{"formula": "Ti4NiN2", "sg": "Cmcm", "xc": "r2SCAN", "ΔHf [eV per atom]": -1.3}
{"formula": "Ba4PdBi2Sb2", "sg": "C2/m, #12", "xc": "HSE06", "computed band gap [eV]": 0.5}
{"formula": "BaAg2Se2", "sg": "C2/c, #15", "xc": "r2SCAN+rVV10", "Ag-site Vzz [×10²¹ V/m²]": 12.9, "asymmetry parameter of the electric field gradient at Ag": 0.73, "Ba-site Vzz [×10²¹ V/m²]": -4.77, "asymmetry parameter of the electric field gradient at Ba": 0.47, "magnitude of the Ba quadrupole coupling constant [MHz]": 27.2, "highest Ba NQR frequency [MHz]": 14.1}
{"formula": "NbV2Pt", "sg": "P42/mmc, #131", "xc": "r2SCAN", "imaginary part of the dielectric constant due to interband transitions at 0.5 eV": 124, "imaginary part of the dielectric constant due to interband transitions at 0.75 eV": 71, "imaginary part of the dielectric constant due to interband transitions at 1 eV": 57, "imaginary part of the dielectric constant due to interband transitions at 1.25 eV": 49, "imaginary part of the dielectric constant due to interband transitions at 1.5 eV": 48, "imaginary part of the dielectric constant due to interband transitions at 2 eV": 33}
{"formula": "YAuTe2", "sg": "Amm2, #38", "xc": "r2SCAN+rVV10", "reflectivity at 450 nm [%]": 35, "reflectivity at 550 nm [%]": 44, "reflectivity at 633 nm [%]": 48, "reflectivity at 650 nm [%]": 48}
{"formula": "Zr11Ni4Zn9", "sg": "Cmmm, #65", "xc": "r2SCAN", "ħω_p [eV]": 2.14, "rms band velocity at the Fermi level [×10⁵ m/s]": 2.21, "ρλ [×10⁻¹⁶ Ω m²]": 26.4, "ωp,min [eV]": 1.33, "plasma frequency along the direction where it is highest [eV]": 3.07, "ρλ product along the best axis [×10⁻¹⁶ Ω m²]": 14.0}
{"formula": "Zr4GeC2Bi", "sg": "P-6m2, #187", "xc": "r2SCAN", "volume [Å^3/atom]": 18}
{"formula": "Na4BeBr6", "sg": "Cc, #9", "xc": "r2SCAN+rVV10", "volume [Å^3/atom]": 29}
{"formula": "Sc4Sb3Se", "sg": "Pmm2, #25", "xc": "r2SCAN", "single-crystal elastic constant C11 [GPa]": 112, "single-crystal elastic constant C12 [GPa]": 49.9, "single-crystal elastic constant C13 [GPa]": 44.5, "single-crystal elastic constant C22 [GPa]": 141, "single-crystal elastic constant C23 [GPa]": 49.9, "single-crystal elastic constant C33 [GPa]": 115}
{"formula": "RbCo2SbBr8", "sg": "R-3, #148", "xc": "HSE06", "computed band gap [eV]": 3.3}
{"formula": "HoRh2Si2", "sg": "I4/mmm, #139", "xc": "r2SCAN", "per-atom electron population of the occupied Ho(5d) states": 2.1, "occupied Ho 5d band centre relative to EF [eV]": -3.04, "per-atom electron population of the occupied Rh(4d) states": 8.4, "occupied Rh 4d band centre relative to EF [eV]": -3.49, "per-atom electron population of the occupied Si(3p) states": 2.8, "occupied Si 3p band centre relative to EF [eV]": -4.09}
{"formula": "Cs3AlH6", "sg": "Fm-3m, #225", "xc": "r2SCAN", "ΔHf [eV per atom]": -0.3}
{"formula": "PdPt2Au8", "sg": "C2/m", "xc": "r2SCAN", "⟨V_Bader⟩(Pd) [Å^3]": 15.2, "⟨V_Bader⟩(Pt) [Å^3]": 16.9, "⟨V_Bader⟩(Au) [Å^3]": 17.0}
{"formula": "Ti2MoRh", "sg": "P4/mmm, #123", "xc": "r2SCAN", "wavelength of the reflectance dip [nm]": 740, "dip reflectivity R_dip [%]": 58}
{"formula": "RaYAgTe3", "sg": "Cmcm, #63", "xc": "r2SCAN+rVV10", "energy above the ground-state hull [meV per atom]": 0.0, "cohesive energy (E_coh) [eV per atom]": 4.25, "calculated density [g cm⁻³]": 6.74, "SOC-corrected formation energy [eV per atom]": -1.457}
{"formula": "La3MgAl2O9", "sg": "P-3m1, #164", "xc": "r2SCAN", "per-atom electron population of the occupied La(5d) states": 1.1, "occupied La 5d band centre relative to EF [eV]": -2.51, "per-atom electron population of the occupied La(4f) states": 0.2, "occupied La 4f band centre relative to EF [eV]": -1.54, "per-atom electron population of the occupied Al(3p) states": 0.6, "occupied Al 3p band centre relative to EF [eV]": -3.67}
{"formula": "AlHCl4", "sg": "C2/c, #15", "xc": "r2SCAN+rVV10", "volume [Å^3/atom]": 23}
{"formula": "PuFeH5", "sg": "Immm, #71", "xc": "HSE06", "computed direct band gap [eV]": 1.63}
{"formula": "Bi3O4F", "sg": "R-3m", "xc": "r2SCAN", "DOS effective mass md* of the conduction band [m_e]": 2.5, "Nc at 300 K [cm^-3]": 9.9e+19, "energy distance from the lowest conduction band to the next [eV]": 1.12, "valence-band hole effective mass [m_e]": 2.5, "valence-band density-of-states effective mass [m_e]": 4.2, "effective density of states in the valence band at 300 K [cm^-3]": 2.2e+20}
{"formula": "BiSc(BO3)2", "sg": "R-3, #148", "xc": "r2SCAN shifted to the HSE06 gap", "direct absorption edge (α = 1 μm⁻¹) [eV]": 5.31, "computed onset–gap separation (E_onset − E_gap) [eV]": 0.18, "direct absorption edge (α = 10 μm⁻¹) [eV]": 5.43, "α_direct at λ = 589 nm [per μm]": 0.00, "maximum theoretical PV efficiency for a 0.5-micrometer-thick absorber (direct absorption only) [%]": 0.0}
{"formula": "AuSbS3", "sg": "P21/c", "xc": "r2SCAN+rVV10", "K/μ": 1.73, "longitudinal elastic wave velocity (vl) [km/s]": 2.43, "shear-wave speed cs [km/s]": 1.39, "Debye-averaged speed of sound [km/s]": 1.54, "characteristic Debye temperature Θ [K]": 155, "κ_min [W/mK]": 0.33}
{"formula": "LaNi3Rh2", "sg": "Cmmm, #65", "xc": "r2SCAN", "σ_abs/V for a small spherical nanoparticle in water at λ = 400–700 nm [μm²/μm³]": 15, "σ_abs/V for a small spherical nanoparticle in water at λ = 700–1350 nm [μm²/μm³]": 3.5}
{"formula": "Sr2VO4", "sg": "Pna21, #33", "xc": "r2SCAN+U", "per-atom electron population of the occupied V(3d) states": 3.1, "centre of gravity of the occupied V 3d states with respect to the top of the valence band [eV]": -4.22, "per-atom electron population of the occupied O(2p) states": 5.1, "centre of gravity of the occupied O 2p states with respect to the top of the valence band [eV]": -4.18}
{"formula": "RbInS2", "sg": "I4/mcm, #140", "xc": "r2SCAN+rVV10", "magnitude of the In quadrupole coupling constant [MHz]": 124, "highest In NQR frequency [MHz]": 20.7, "S-site Vzz [×10²¹ V/m²]": -10.2, "asymmetry parameter of the electric field gradient at S": 0.57, "magnitude of the S quadrupole coupling constant [MHz]": 17.1, "highest S NQR frequency [MHz]": 8.97}
{"formula": "Ba3FeF9", "sg": "Pnma", "xc": "HSE06", "size of the largest magnetic moment inside any iron atomic sphere [μB]": 4.08, "size of the largest magnetic moment inside any fluorine atomic sphere [μB]": 0.11}
{"formula": "Tl3Np2TiS6", "sg": "C2/m", "xc": "r2SCAN", "mh at 4° to the (100) plane normal [m_e]": 1.3, "b-axis hole effective mass [m_e]": 2.7, "mh* (4° from c) [m_e]": 4.6}
{"formula": "Ti4TaC5", "sg": "I4/m, #87", "xc": "r2SCAN", "resistivity × MFP, worst axis [×10⁻¹⁶ Ω m²]": 14.6}
{"formula": "GdFe6Sn6", "sg": "Cmcm, #63", "xc": "r2SCAN", "size of the spin moment per gadolinium atom with spin-orbit interaction included [μB]": 7.22, "size of the spin moment per iron atom with spin-orbit interaction included [μB]": 2.73, "total spin moment M_spin with spin–orbit coupling (SOC) [μB per formula unit]": 7.47}
{"formula": "BiTe2Br4", "sg": "P-1, #2", "xc": "r2SCAN+rVV10", "electron effective mass at 15° from the a axis [m_e]": 1.1, "electron m* at 16° relative to the a–b plane normal [m_e]": 1.8, "electron effective mass m* along a direction tilted 2° from the reciprocal axis b* [m_e]": 21}
{"formula": "TlZn(SO4)Cl", "sg": "P21/c, #14", "xc": "r2SCAN", "splitting of the top two valence bands [eV]": 0.00}
{"formula": "C5H5N3O", "sg": "P21/c, #14", "xc": "r2SCAN+rVV10 shifted to the HSE06 gap", "refractive index at 589 nm in a direction 22° from the a axis": 1.58, "b-axis refractive index at 589 nm": 1.86, "principal index of refraction at λ = 589 nm with vibration direction 34° from c": 1.91}
{"formula": "BiScIn2S6", "sg": "P21/m, #11", "xc": "r2SCAN+rVV10", "energy above the ground-state hull [meV per atom]": 76, "cohesive energy (E_coh) [eV per atom]": 4.03, "calculated density [g cm⁻³]": 4.54, "SOC-corrected formation energy [eV per atom]": -0.951}